Calculated properties

[r2SCAN+U] tetragonal WFr₂F₆ in I4/mmm, no. 139: ΔE_hull = 0.0 meV per atom, volumetric mass density = 6.09 g/cm³
[r2SCAN] tetragonal MgCuO₂ in I4₁/amd, no. 141: ΔE_hull = 56 meV per atom, cohesive energy of the solid = 4.64 eV per atom, volumetric mass density = 5.12 g/cm³